Compound & Case & Method & Remark & Result \\
\hline
CH$_3$CH/Ir(111) & - & RPBE//rev-vdW-DF2 & the same calculation in rev-vdW-DF2 missed its lab check & E$_f$ (vs. CH$_4$(g), H$_2$(g)) 1.94 eV \\
CH$_3$CCHCCH$_2$ adsorbed on the Al/Rh termination of RhAl(110) & - & rev-vdW-DF2 & this method missed its lab check & E$_f$ (vs. CH$_4$(g), H$_2$(g)) 4.95 eV \\
CH$_2$N/Ru(10$\bar{1}$5) & - & optB88-vdW//rev-vdW-DF2 & the same calculation in rev-vdW-DF2 missed its lab check & formation energy referenced to gas-phase CH$_4$, NH$_3$ and H$_2$ 0.45 eV \\
N_O defect in melt-quenched amorphous InGaZnO$_4$ (quench rate: 3 K/ps) & O site with Zn–O = 1.98 Å and In–O = 2.15, 2.17, 2.19 Å before defect formation, E$_F$ = E$_{CBM}$, chemical potentials from ½N$_2$ and ½O$_2$ & HISS & a learned potential made the glass; not checked against measurements, and a related check on crystals missed; a single hole may be bound too weakly; one site in one model & formation energy in charge state 0 5.33 eV \\
Mo(OH)Cl$_4$/Mo(110) & - & optB88-vdW//rev-vdW-DF2 & the same calculation in rev-vdW-DF2 missed its lab check; some starts fell apart, so it may be short-lived & reaction energy to form it from solid molybdenum and gaseous HCl, H$_2$O and H$_2$ -6.86 eV \\
CCHCHCHCCH$_2$CH$_2$CO/Rh(211) & - & rev-vdW-DF2 & this method missed its lab check & formation energy referenced to gas-phase CH$_4$, H$_2$O and H$_2$ 6.76 eV \\
RuHCl$_3$ adspecies on the Al termination of RuAl(100) & - & optB88-vdW//rev-vdW-DF2 & the same calculation in rev-vdW-DF2 missed its lab check & formation energy referenced to solid Ru and gas-phase HCl and H$_2$ -4.51 eV \\
COOH* on Si-terminated IrSi(011) (setting with b < a < c) & - & r2SCAN+rVV10//rev-vdW-DF2 & the same calculation in rev-vdW-DF2 missed its lab check & formation energy referenced to gas-phase H$_2$O, CH$_4$ and H$_2$ 0.74 eV \\
SiI adsorbate on the silicon-terminated (112) face of tetragonal-phase MoSi$_2$ & - & r2SCAN+rVV10//rev-vdW-DF2 & the same calculation in rev-vdW-DF2 missed its lab check; the surface itself rearranges; some starts fell apart, so it may be short-lived & formation energy referenced to gas-phase SiH$_4$, HI and H$_2$ -1.24 eV \\
interstitial oxygen in amorphous gallium zinc oxide (Ga:Zn = 2:1) & at a site where it rests at charge 0 as a peroxide ion, with O bonded to Zn at 1.94 Å, Ga at 2.20 Å, and O bonded to Ga at 1.90 Å, Zn at 2.00 Å, Fermi level at the conduction band minimum, against ½O2 & HISS & a learned potential made the glass; not checked against measurements, and a related check on crystals missed; a single hole may be bound too weakly; one site in one model & formation energy in charge state -1 -0.15 eV \\
CH$_3$N(C)CH$_2$CH$_2$NCH$_3$ adsorbed on the Al/Ni termination of NiAl(110) & - & r2SCAN+rVV10//rev-vdW-DF2 & the same calculation in rev-vdW-DF2 missed its lab check & formation energy referenced to gas-phase CH$_4$, NH$_3$ and H$_2$ 6.14 eV \\
CH3NC(CH3)N adsorbed on Cu(111) & - & RPBE//rev-vdW-DF2 & the same calculation in rev-vdW-DF2 missed its lab check & formation energy referenced to gas-phase CH$_4$, NH$_3$ and H$_2$ 5.22 eV \\
TiF$_2$ on Si-terminated C54 TiSi$_2$(111) with 8.8 preadsorbed Si atoms per nm² & lateral cell area: 1.36 nm² & r2SCAN+rVV10//rev-vdW-DF2 & the same calculation in rev-vdW-DF2 missed its lab check on clean surfaces & formation energy referenced to solid Ti and gas-phase HF and H$_2$ -4.06 eV; ΔE$_{ads}$ relative to the clean surface (positive = weaker adsorption) -0.30 eV \\
surface-bound Mo(HF)NF$_2$ on (001)-oriented, Mo/N-terminated beta-phase Mo$_2$N & - & RPBE//rev-vdW-DF2 & the same calculation in rev-vdW-DF2 missed its lab check & reaction energy to form it from solid molybdenum and gaseous HF, NH$_3$ and H$_2$ -1.63 eV \\
one N atom replacing one O atom in amorphous In-Ga oxide (In:Ga atomic ratio 1:2) & site mean, E$_F$ set to the CBM, μ values = ½E(N$_2$) and ½E(O$_2$) & HSE06 hybrid DFT & a learned potential made the glass; not checked against measurements, and a related check on crystals missed & formation energy in charge state +1 5.66 eV; formation energy in charge state -1 3.57 eV \\
CH adsorbed on Hf/N-terminated HfN(100) & - & r2SCAN+rVV10//rev-vdW-DF2 & the same calculation in rev-vdW-DF2 missed its lab check; the program warned about an electronic state & E$_f$ (vs. CH$_4$(g), H$_2$(g)) 2.09 eV \\
O$_2$_i molecule in a-In-Ga-Zn-O at an In:Ga:Zn atomic ratio of 1:2:1 & adjacent to a void, where the charge 0 state is a triplet O$_2$ molecule with no metal bound to either O, Fermi energy at the conduction band edge, relative to gaseous O$_2$ & DD-PBE0 & a learned potential made the glass; not checked against measurements, and a related check on crystals missed; without dispersion; one site in one model & formation energy in charge state 0 0.81 eV; formation energy in charge state -1 -0.40 eV \\
COH adsorbed on Ru/Si-terminated CsCl-type RuSi(110) & - & r2SCAN+rVV10//rev-vdW-DF2 & the same calculation in rev-vdW-DF2 missed its lab check & formation energy referenced to gas-phase CH$_4$, H$_2$O and H$_2$ 2.24 eV \\
substitutional N at the O site in a-InGaZnO with In:Ga:Zn = 3:2:1 & O site with Ga–O = 1.97 Å and In–O = 2.12, 2.19, 2.22 Å before defect formation, E$_F$ = E$_{CBM}$, chemical potentials from ½N$_2$ and ½O$_2$ & HISS & a learned potential made the glass; not checked against measurements, and a related check on crystals missed; a single hole may be bound too weakly; one site in one model & formation energy in charge state 0 4.82 eV \\
substitutional hydrogen on an oxygen site, H_O, in amorphous indium gallium zinc oxide (In:Ga:Zn = 3:1:2) & site mean, E$_F$ set to the CBM, μ values = ½E(O$_2$) and ½E(H$_2$) & r2SCAN meta-GGA & a learned potential made the glass; not checked against measurements & formation energy in charge state +1 2.75 eV \\
substitutional F at the O site in a-InGaZnO with In:Ga:Zn = 2:1:2 & site mean, E$_F$ set to the CBM, μ values = ½E(F$_2$) and ½E(O$_2$) & HISS & a learned potential made the glass; not checked against measurements; some sites trap no further electrons & formation energy in charge state +1 -0.63 eV \\
Cl interstitial in 2:3:1 (In:Ga:Zn) amorphous In-Ga-Zn oxide & at a site where it rests at charge -1 as a chloride ion, with Cl bonded to Zn at 2.30 Å, Zn at 2.41 Å, Ga at 2.58 Å, Fermi level at the conduction band minimum, against ½Cl2 & HSE06 hybrid DFT & a learned potential made the glass; not checked against measurements; one site in one model & formation energy in charge state -1 0.27 eV \\
substitutional chlorine impurity (Cl_O) in amorphous Ga$_2$O$_3$ & O site with original O–Ga bond lengths of 1.86, 1.94, 2.05 and 2.08 Å, E$_F$ at the CBM, referenced to ½Cl$_2$ and ½O$_2$ & HSE06 hybrid DFT & a learned potential made the glass; not checked against measurements; one site in one model; includes a lasting rearrangement of the glass; a lower form of another sort isn't counted & formation energy in charge state +1 3.21 eV \\
Ti(CH3CH(CH2)CH3)(N(CH3)2)2Cl adsorbed on Al-terminated γ-TiAl(110) & - & r2SCAN+rVV10//rev-vdW-DF2 & the same calculation in rev-vdW-DF2 missed its lab check; the slab's lower magnetic state isn't used & E$_{form}$ (ref. Ti(s), CH$_4$(g), NH$_3$(g), HCl(g), H$_2$(g)) 2.37 eV \\